Simulation summary

Within HSE, Sc8AsP5S2 (Immm) (remark: doubtful: it includes the strain energy of another functional's geometry) is found to have a mixing enthalpy with respect to Cmmm Sc4As3S and Cmmm Sc4P3S of 5.25 meV atom⁻¹.